Calculated properties

* H interstitial in amorphous In-Zn-O (In:Zn = 2:1), 32 sampled electron trap sites, EF at the CBM: HISS (remark: a learned potential made the glass) proportion of sites with equilibrium charge state +1 100 %
* substitutional hydrogen on an oxygen site, H_O, in amorphous indium gallium zinc oxide (In:Ga:Zn = 1:3:6), 24 sampled electron trap sites, EF at the CBM: r²SCAN (remark: a learned potential made the glass; not checked against measurements) proportion of sites with equilibrium charge state +1 100 %
* H interstitial in amorphous In-Zn-O (In:Zn = 1:5), 23 sampled electron trap sites, EF at the CBM: HSE06 (relaxed in HSE06) (remark: a learned potential made the glass) proportion of sites with equilibrium charge state +1 100 %
* H_i defect in amorphous In-Ga-Zn oxide, cation ratio In:Ga:Zn = 2:1:3, 28 sampled electron trap sites, EF at the CBM: r²SCAN (remark: a learned potential made the glass) proportion of sites with equilibrium charge state +1 100 %
* H_i defect in amorphous In-Ga-Zn oxide, cation ratio In:Ga:Zn = 2:3:1, 32 sampled electron trap sites, EF at the CBM: HISS (remark: a learned potential made the glass) proportion of sites with equilibrium charge state +1 75 %, proportion of sites with equilibrium charge state -1 25 %
* V_OH defect (one H inside an O vacancy) in amorphous In2O3, 8 sampled electron trap sites, EF at the CBM: HISS (remark: a learned potential made the glass; not checked against measurements) proportion of sites with equilibrium charge state +1 100 %
* H interstitial in amorphous In-Zn-O (In:Zn = 1:3), 28 sampled electron trap sites, EF at the CBM: DD-PBE0 (remark: a learned potential made the glass) proportion of sites with equilibrium charge state +1 100 %
* substitutional hydrogen on an oxygen site, H_O, in amorphous indium gallium zinc oxide (In:Ga:Zn = 3:1:2), 17 sampled electron trap sites, EF at the CBM: r²SCAN (remark: a learned potential made the glass; not checked against measurements) proportion of sites with equilibrium charge state +1 100 %